DFT results

rhombohedral Ba4HfS6 [R-3c, #167], calculated at 600 K by r2SCAN+rVV10 → lattice thermal conductivity (a) 0.86 W/(m K), lattice thermal conductivity (b) 0.86 W/(m K), lattice thermal conductivity (c) 1.1 W/(m K)
orthorhombic BaAg6O4 [Pnna, #52], calculated at 300 K by r²SCAN → lattice thermal conductivity (a) 0.51 W/(m K), lattice thermal conductivity (b) 0.58 W/(m K), lattice thermal conductivity (c) 0.62 W/(m K)